First-principles data

crystal  space group  system  functional  calculated band gap [eV]
Pd3Zn  Pm-3m  +0.75% biaxial strain in the (001) plane  HSE06  0.00
Br6Li2Te  No. 148  -  HSE06+D3  3.34